Computed values

compound; space group; case; functional; remark; surface energy γ [J/m²]; lab value
zinc-blende GaAs(1 1 0) slab; -; 8.2 Å thick layer; r²SCAN; doubtful: it includes the strain energy of another functional's geometry; 0.71; surface energy 0.86 J/m² (zinc-blende, (110) face)
cubic CsO4Cl(0 0 1) slab; -; 4.0 Å thick layer; revTPSS; doubtful: it includes the strain energy of another functional's geometry; 0.04; -
tetragonal zinc carbide Zn2C(0 0 1) slab; P42/mnm; 6.6 Å thick layer; PET-MAD-S 1.6 (machine-learned potential); -; 1.38; -
monoclinic intermetallic Ni2Cu5(1 0 0) slab; C2/m; 12.3 Å thick layer; MEAM (force field); -; 1.43; -